DFT results

* Ag1 Fe2 Pt3 (space group #123): r²SCAN volume scaling exponent of the magnetic moment 0.45, bulk modulus 191 GPa
* YFe6Ge6 (space group Cmcm): r²SCAN volume scaling exponent of the magnetic moment 0.85, bulk modulus 127 GPa
* Gd5 Sn3 (space group #193): r²SCAN volume scaling exponent of the magnetic moment 0.03, bulk modulus 59.2 GPa
* B4 Fe1 W1 (space group #187): r²SCAN volume scaling exponent of the magnetic moment 4.71, bulk modulus 241 GPa
* La6 Pt1 Sn2 (space group #189): r²SCAN volume scaling exponent of the magnetic moment 1.67, bulk modulus 48.3 GPa
* Ag1 Co1 Y1 (space group #63): r²SCAN volume scaling exponent of the magnetic moment 1.38, bulk modulus 72.4 GPa
* Sr4RhSn (space group C2/c): r²SCAN volume scaling exponent of the magnetic moment -0.99, bulk modulus 21.8 GPa
* Ba1 Cu4 F12 (space group #229): r²SCAN volume scaling exponent of the magnetic moment 0.18, bulk modulus 96.4 GPa